Computed values

Crystal  Symmetry  Case  Functional  Remark  Result
an isolated pair of neutral Se atoms  -  lowest electronic state found, head-on collision, by centre-of-mass energy  scalar-relativistic Hartree-Fock  not checked against measurements  distance of closest approach r0 at E = 1 eV 1.811 angstrom; distance of closest approach r0 at E = 3 eV 1.723 angstrom; distance of closest approach r0 at E = 10 eV 1.562 angstrom; distance of closest approach r0 at E = 30 eV 1.351 angstrom; distance of closest approach r0 at E = 100 eV 1.073 angstrom; distance of closest approach r0 at E = 300 eV 0.826 angstrom
InMe3 adsorbed on chlorinated monoclinic HfO2(-111), with 2.3 terminal Cl and 6.9 bridging Cl per nm²  -  molecular adsorption, coverage 0.76 nm⁻²  r2SCAN+rVV10  at best metastable, as a reacted form is lower in r2SCAN+rVV10  q_ads (Bader, net) -0.02 e; vacuum level shift ΔE_vac due to adsorption 0.21 eV
Al2CaSi2  P-3m1, no. 164  r2SCAN-optimized geometry  r2SCAN + Boltzmann transport with a constant mean free path  this method missed its lab check; may not be converged; the bands' parts of the mean Hall coefficient nearly cancel, so unequal scattering could change even its sign; so anisotropic that a polycrystal's value can lie far from the mean  apparent charge-carrier density from the modulus of the mean Hall constant at 295 K 0.540 ×10²² cm⁻³; Hall mobility μH at 295 K per nanometer of mean free path 1.00 cm2/V·s
amorphous In-Ga mixed oxide with a molar In-to-Ga ratio of 3:1  -  O atom (bonded to 4 In; 2.98 Å from the defect) at an O vacancy holding one H (charge +1; as H on metal; the missing O was bonded to 1 In and 2 Ga; nearest metals Ga at 2.1 Å, In at 2.3 Å, Ga at 2.7 Å, Ga at 3.3 Å and In at 3.5 Å)  DFT (r2SCAN)  not checked against measurements; a learned potential made the glass; without the cell's charged background, about 0.2 eV higher per unit of positive charge; with the core hole its sign may differ  initial-state O 1s binding energy relative to the average for oxygen in the defect-free film 0.10 eV; initial-state contribution to the O 1s binding energy shift, referenced to the same atom with no defect present 0.19 eV
the gas-phase abstraction Pt(MeCp)(CH3)3 + CH3 → Pt(cyclo[C(CH2)CHCHCHCH])(CH3)3 + CH4  -  -  transition-state theory with Eckart tunneling on PW6B95-D3(BJ)//ωB97X-D3(BJ)  not checked against measurements  log10 k at 100 °C (high-pressure limit, k in cm³ molecule⁻¹ s⁻¹) -16.9; log10 k at 200 °C (high-pressure limit, k in cm³ molecule⁻¹ s⁻¹) -16.3; log10 k at 300 °C (high-pressure limit, k in cm³ molecule⁻¹ s⁻¹) -15.8; log10 k at 400 °C (high-pressure limit, k in cm³ molecule⁻¹ s⁻¹) -15.4
bare alpha-Al2O3 (0001)  -  intact adsorbed XeF2, adsorbed at an areal density of 0.73/nm²  r2SCAN on r2SCAN+rVV10 geometries  at best metastable, as a reacted form is lower  change in vacuum level on adsorption (after minus before) -0.01 eV
single Sn-for-Ni substitution 3.3 Å under the mixed Ni–Si termination of NiSi(010)  -  b < a < c setting  RPBE on rescaled rev-vdW-DF2 geometries  the same calculation in rev-vdW-DF2 missed its lab check on pure metals; metastable, as a structure with a displaced host atom lies over 1 eV lower  substitution energy (Sn taken from solid α-Sn, Ni returned to ferromagnetic solid Ni) 3.77 eV; seg. energy (ref. like site at depth 5.0 Å, negative favors this site) -0.15 eV
polar orthorhombic (Pca21) HfO2 with Y on 12.5% of the cation sites, Ti on 6.25% of the cation sites and compensating vacancies on 3.12% of the O sites  -  stress-free, one quasi-random Hf26Y4Ti2O62 cell  DFT (r2SCAN)  not checked against measurements; the polar phase is strongly distorted  Hill-averaged bulk modulus 212 GPa; G_VRH 95 GPa
the Σ55 (756)[11-2] symmetric tilt grain boundary in bcc Mo  -  -  DFT (r2SCAN)  -  distance from the center of the largest interstitial hole to the nearest nucleus 2.17 angstrom
monolayer SnSe2 on a polar monolayer of α-In2Se3-type Ga2Se3  -  1×1 on 1×1 cells, the polar layer strained to fit, the polar layer's dipole away from SnSe2, which lies on its sixfold side  HSE06 on r2SCAN+rVV10 geometries  not checked against measurements  computed band gap 1.48 eV
a free-standing (101) film of 6 cation layers cut from rutile (P42/mnm) SnO2  -  with 3 HF taken up on each face per 27 Å² cell  r2SCAN+rVV10  not checked against measurements  ECN of cation layer 1 from each surface, averaged over the two sides 5.9; ECN of cation layer 2 from each surface, averaged over the two sides 6.0; ECN of cation layer 3 from each surface, averaged over the two sides 6.0
Σ3 (112)[1-10] symmetric tilt grain boundary of CsCl-structured RuAl with substitutional Ni on Al sites  -  number of solute atoms per unit GB area = 2.29 nm⁻²  PBEsol + Landauer transport  the same calculation in r2SCAN missed its lab check on pure metals' clean boundaries; a lower, rearranged form isn't counted; may not be converged  segregation-induced change in GB specific resistance 0.248 fΩ m²; area-normalized resistance 0.870 fΩ m²; ⟨R⟩, average electron reflection probability 54.3 %; area-normalized Landauer conductance 0.6245 ×10¹⁵ S/m²
a-InGaZnO4 obtained at a quenching rate of 3 K ps⁻¹  -  Zn atom (bonded to 4 O; 3.46 Å from the defect) at an O vacancy (charge 0; the missing O was bonded to 2 Ga and 1 Zn; nearest metals Zn at 1.4 Å, Ga at 1.6 Å, Ga at 2.6 Å, Ga at 3.2 Å and Zn at 3.5 Å)  DFT (r2SCAN)  such values missed their lab check; a learned potential made the glass  C_Q(⁶⁷Zn) 12.7 MHz; quadrupolar asymmetry parameter ηQ 0.71
free pair of neutral krypton and iridium atoms  -  most stable electronic state found  scalar-relativistic r2SCAN  -  energy of the HOMO with the atoms 2.4 Å apart -5.17 eV; energy of the HOMO with the atoms 2.6 Å apart -5.10 eV; energy of the HOMO with the atoms 2.8 Å apart -5.07 eV
a-SiO2 with an OH site density of 4.1 sites/nm²  -  reaction O-H* + Mo(PhEt)2 → O-Mo(PhEt)(PhEt·H)* (Mo(PhEt)2 = bis(ethylbenzene)molybdenum) at a full inhibitor layer of bis(dimethylamino)dimethylsilane (bound by SiMe2(NMe2)2 + H* → SiC4H12N* + C2H7N; 2.1 per nm²), less one molecule per cell,, 1.45 nm² supercell  r2SCAN+rVV10  not checked against measurements; one patch of a glass that a learned potential made; the reference layer relaxed to a lower form; the slab has a lower form  reaction energy from the separated reactants to the adsorbed products -0.13 eV
gas-phase ligand-exchange reaction TiCl4 + SiH3N(CH3)2 → Ti(N(CH3)2)Cl3 + SiH3Cl  -  -  ωB97X-D3(BJ)  -  length of the newly formed Ti–N bond in the first product 1.81 angstrom; MBO of the newly formed Ti–N bond in product 1 1.24; net atomic charge of Ti in the first product by Hirshfeld partitioning 0.43 e; new Si–Cl bond length in the second product 2.05 angstrom; Mayer bond order of the new Si-Cl bond in the second product 1.13; Hirshfeld charge at the Si center of the second product 0.34 e
amorphous mixed oxide of indium, gallium and zinc in the atomic proportions 1:1:2  -  O atom (bonded to 2 In and 1 Ga; 3.43 Å from the defect) at an O vacancy holding one H (charge -1; as H on metal; the missing O was bonded to 1 In and 2 Zn; nearest metals Zn at 1.6 Å, Zn at 1.9 Å, In at 2.0 Å, Zn at 3.0 Å and Zn at 3.1 Å)  HSE06 on r2SCAN geometries  such values missed their lab check; a learned potential made the glass; it may ionize in a larger cell; metals trap two of the electrons, and in HSE06 such forms are almost never as stable as charge +1  ¹⁷O quadrupolar coupling constant C_Q 4.72 MHz
β-Si3N4(0001) with 6.0 OH and 6.0 NH per nm², carrying the product of O-H* + MoO2(acac)2 → O-MoO2(acac)* + Hacac  -  reaction MoO2(acac)* + H2 → MoHO2* + Hacac, 1.50 nm² supercell  r2SCAN+rVV10  the slab has a lower form  dTS(H–O) of the bond formed in the reaction 1.35 angstrom; dTS(Mo–H) of the bond formed in the reaction 1.93 angstrom; H-H separation in the transition state, bond broken in the reaction 0.91 angstrom; shorter of the two scissile molybdenum–oxygen bond distances at the transition state 2.00 angstrom; longer of the two scissile Mo–O bond lengths in the TS geometry 3.04 angstrom; lower bound on the imaginary frequency of the transition state 701 cm^-1
WF6 adsorbed on Co(0001) precovered with 1 ML H in fcc hollows  -  molecular adsorption, coverage 1.19 nm⁻²  r2SCAN+rVV10  -  E_def(surface) 0.00 eV; deformation energy of the adsorbate 0.01 eV; adsorbate-slab interaction energy, excluding deformation energies -0.38 eV; nonlocal dispersion contribution to the adsorption energy -0.26 eV
F_O defect in a-In-Ga-Zn-O with a cation ratio of In:Ga:Zn = 1:3:2  -  charge -1, as a fluoride ion, with two electrons trapped near it, with F bonded to Zn at 2.00 Å, Zn at 2.07 Å, In at 2.23 Å  DFT (r2SCAN)  a learned potential made the glass  highest defect-mode frequency in the harmonic, fixed-host approximation 402 cm^-1; Bader charge on that F atom -0.80 e
defective α-AlF3(01-12) surface with one AlF3 added as an ad-unit  -  reaction Al* + F* + CH3SH(g) → Al(SCH3)* + HF(g) at the added Al atom (originally bonded to 5 F), 1.92 nm² surface cell  RPBE//r2SCAN+rVV10  not checked against measurements  reaction energy of the ligand's uptake 0.84 eV
Ca and Ti co-doped wurtzite AlN (16.7% and 16.7% of cation sites, respectively)  -  (0001) monodomain film, in-plane biaxial strain +1%, a single quasi-random Al32Ca8Ti8N48 configuration  DFT (LDA)  not checked against measurements  piezoelectric stress constant e33 1.99 C m⁻²; piezoelectric stress constant e31 -0.57 C m⁻²; piezoelectric stress constant e15 -0.26 C m⁻²; effective piezoelectric stress coefficient e31,f of a clamped film -1.70 C m⁻²
Ru(0001) (clean surface)  -  reaction Ti(NMe2)4 → C8H23N4Ti* + H* (by C-H scission; Ti(NMe2)4 = tetrakis(dimethylamido)titanium) at a full inhibitor layer of (dimethylamino)trimethylsilane (bound by SiMe3(NMe2) → SiC5H14N* + ½ H2; 1.9 per nm²), 1.57 nm² supercell  optB88-vdW//r2SCAN+rVV10  not checked against measurements; the inhibitors move aside, over an unknown barrier  ETS − E(separated reactants) 0.62 eV; transition-state energy relative to the adsorbed state 1.46 eV; inhibitor-induced shift in transition-state energy (inhibited minus uninhibited surface, each at its best site) 3.15 eV; reaction energy from the separated reactants to the adsorbed products 0.07 eV
gaseous BCl2(OSiMe3)  -  name: dichloro(trimethylsiloxy)borane  binary-encounter-Bethe (BEB) theory on Hartree-Fock orbitals with an ωB97M-V threshold  not checked against measurements  100 eV total electron ionisation (EI) cross-section 19.6 Å²; 200 eV total electron ionisation (EI) cross-section 15.5 Å²; 500 eV total electron ionisation (EI) cross-section 9.04 Å²; 1000 eV total electron ionisation (EI) cross-section 5.46 Å²
rutile GeO2  -  Cu replacing Ge (CuGe), lowest-energy configuration for each charge state  DFT (r2SCAN)  not checked against measurements  ΔV_rel (q = -2, EF = EV) 8.0 Å³; relaxation volume at charge -2, Fermi level at the bottom of the conduction band -8.4 Å³
gas-phase reaction BCl3(OMe2) → BCl3 + Me2O  -  -  a collision-limit estimate on CCSD(T)//PBE0-D3(BJ)  not checked against measurements  log10 of an upper bound on the high-pressure rate constant in s⁻¹ at 200 °C 12.1
gaseous GeMe(OH)  -  name: hydroxo(methyl)germanium  CCSD(T)//ωB97X-D3(BJ)  not checked against measurements  vertical IE 8.86 eV; adiabatic ionization potential 8.53 eV; VEA 0.14 eV; adiabatic EA 0.28 eV; anion VDE 0.38 eV
Ru/Si-terminated RuSi(110) (CsCl structure) with one Si atom at a depth of 4.2 Å replaced by Sn  -  -  BEEF-vdW on rescaled rev-vdW-DF2 geometries  the same calculation in rev-vdW-DF2 missed its lab check on pure metals  E_sub (Sn replacing Si, solid α-Sn and solid Si references) 2.27 eV
diamond cubic Si  Fd-3m  interstitial Ni, neutral  PBEsol (partly with r2SCAN force constants) + T-matrix and Boltzmann transport  the same calculation in r2SCAN missed its lab check; rough, as an atom is too loosely held to be harmonic  threshold defect concentration (10% decrease in lattice thermal conductivity κ_lat, 300 K) 4.2e+18 per cm³; threshold defect concentration (50% decrease in lattice thermal conductivity κ_lat, 300 K) 8.9e+19 per cm³
amorphous WO3 with 4.1 OH per nm² (a model of tungsten's native oxide)  -  tetrakis(tert-butoxo)hafnium adsorbed, 1.46 nm² cell  ωB97M-V//r2SCAN+rVV10  not checked against measurements; one patch of a glass that a learned potential made  adsorption energy of the intact molecule, negative when bound -1.54 eV
N_O defect in a-In-Ga-Zn-O with a cation ratio of In:Ga:Zn = 1:2:1  -  parent site O, CN = 3: Ga (1.85 Å), Zn (1.94 Å), In (2.27 Å)  HSE06 (relaxed in HSE06)  a learned potential made the glass; not checked against measurements, and a related check on crystals missed; one site in one model  effective correlation energy U 0.94 eV
a Si dangling bond (backed by two Si and one O) near the interface of SiO2 on Si0.75Ge0.25(001) strained to Si  -  0.7 Å into the Si0.75Ge0.25 from interface 2, total charge 0, reaction: Si-H + H′2 → Si-H′ + HH′  r2SCAN+rVV10  one path at one site in one model; the products have a lower arrangement; the same calculation in HSE06 missed its lab check  FS energy vs. lone neutral passivated center and H2(g) 0.77 eV